Calculated properties

| crystal | space group | functional | Debye temperature (elastic) [K] |
|---|---|---|---|
| Ta2CrCo | Fm-3m, cubic | GAM | 382.8 |
| CsVF3 | Pm-3m | DFT (PBEsol) | 368.4 |
| Ga2AlNAs2 | P3m1 | hybrid DFT (HSE06) | 340.7 |
| Mg4CdS5 | I-4m2, tetragonal | DFT (PBEsol) | 305.7 |